Computed values

According to LAK, rhombohedral Ba2SrV2O8 in No. 166 (remark: doubtful: it includes the strain energy of another functional's geometry) has a ΔE_f of -3.20 eV atom⁻¹.